Computed values

r²SCANh predicts that BaSrAuSb (P4/nmm, #129) has a net magnetization of 0.00 μB/atom. r²SCAN+U predicts that LaCeCuO4 (P3m1) has a net magnetization of 0.00 μB/atom. rev-vdW-DF2 predicts that Li$_3$(O$_2$)F (R$\bar{3}$m, #166) has a net magnetization of 0.00 μB/atom. r2SCAN meta-GGA predicts that GdTaRu$_2$ (Fm$\bar{3}$m, #225) (remark: the magnetic order is undecided) has a net magnetization of 1.75 μB/atom. r2SCAN meta-GGA gives Ni$_3$PtZn$_4$ (I4/mmm, #139) a net magnetization of 0.00 μB/atom. DFT-LDA predicts that LiIn$_2$S$_4$ (Fd$\bar{3}$m, #227) has a net magnetization of 0.00 μB/atom. r2SCAN meta-GGA predicts that K$_4$In$_3$GaP$_4$ (Pm, #6) has a net magnetization of 0.00 μB/atom. r2SCAN meta-GGA predicts that CsGe$_8$H (P2$_1$/m, #11) has a net magnetization of 0.00 μB/atom. r2SCAN meta-GGA predicts that Ta$_5$Au (P4/mmm, #123) has a net magnetization of 0.00 μB/atom. r2SCAN meta-GGA gives CrTiO$_3$ (R3c, #161) a net magnetization of 0.40 μB/atom. r²SCAN+rVV10 gives Ca$_4$GeSe$_5$ (I4, #79) a net magnetization of 0.00 μB/atom. r2SCAN meta-GGA predicts that tetragonal zircon BiVO$_4$ (I4$_1$/amd, #141) has a net magnetization of 0.00 μB/atom.